C<sub>16</sub>H<sub>14</sub>O<sub>4</sub>S (P-1) was studied in r2SCAN+rVV10, where its energy above the hull (EAH) equals 212 meV per atom, its cohesive energy (E<sub>coh</sub>) equals 5.08 eV atom⁻¹ and its mass density equals 1.43 g/cc.
DySe<sub>6</sub>Tl<sub>3</sub>Tm<sub>2</sub> (C2/m) was studied in r2SCAN+rVV10 (remark: 4f levels left out), where its energy above the hull (EAH) equals 0.0 meV per atom, its mass density equals 7.87 g/cc and its formation energy E<sub>f</sub> calculated with spin–orbit coupling (SOC) equals -1.567 eV atom⁻¹.